r2SCAN shifted to the HSE06 gap + SOC gives monoclinic SrMg2Bi2 in C2/m a refractive index at 589 nm at 6° to the c axis of 4.36, a refractive index along the b axis at 589 nm of 4.16 and a refractive index at 589 nm nearly parallel to a* of 5.04.
r2SCAN+U shifted to the HSE06 gap gives orthorhombic Y2FeNpO8 in Cmmm a refractive index at 589 nm for light polarized along a of 2.31, a refractive index along the b axis at 589 nm of 2.13 and a refractive index at 589 nm for light polarized along c of 2.43.
r2SCAN shifted to the HSE06 gap gives monoclinic Cs2ThPu3O12 in C2/m an index of refraction at 589 nm along a principal axis tilted 11° from a of 2.16, a refractive index along the b axis at 589 nm of 2.22 and a refractive index at 589 nm at 45° to the c axis of 2.45.
r2SCAN shifted to the HSE06 gap predicts that La(OH)Se in P21/m has a refractive index at 589 nm normal to the ab plane of 2.21, a refractive index along the b axis at 589 nm of 2.24 and a refractive index at 589 nm for light polarized along a of 2.50.